Simulation summary

compound	functional	remark	result
amorphous Al64Hf36 oxide	r²SCAN+rVV10	a learned potential made the glass	density 5.945 g/cm³; Young's modulus 154 GPa; mean coordination of the cations 5.25; mean bond length 1.941 Å; formation energy -3.41 eV/atom
a-Hf₀.₃₈Zr₀.₂₉La₀.₂₁Mg₀.₁₂O₀.₈₉N₀.₅₉	r²SCAN	a learned potential made the glass	static dielectric constant 24.1
a-Mo₇₃N₂₇	r²SCAN	a learned potential made the glass	density 9.208 g/cm³; mean coordination 10.8; mean bond length 2.689 Å; formation energy -0.0461 eV/atom
a-HfO₂-Lu₂O₃-Al₂O₃ (molar ratio 71:21.9:7.1)	r²SCAN	a learned potential made the glass	static dielectric constant 15.7
amorphous In93Zn7 oxide	r²SCAN	a learned potential made the glass	static dielectric constant 15.5
a-In₂O₃-ZnO-SiO₂ (molar ratio 41.8:31.2:27)	r²SCAN+rVV10	a learned potential made the glass	density 5.816 g/cm³; Young's modulus 96.2 GPa; mean coordination of the cations 5.02; mean bond length 2.047 Å; formation energy -2.00 eV/atom
a-GeO₂-Ta₂O₅ (molar ratio 66.7:33.3)	r²SCAN	a learned potential made the glass	static dielectric constant 11.5
a-Se₄₉Sb₂₆As₂₅	r²SCAN with HSE06's shift	a learned potential made the glass; this method failed a lab check: Tauc gap, between like materials	calculated Tauc gap 1.18 eV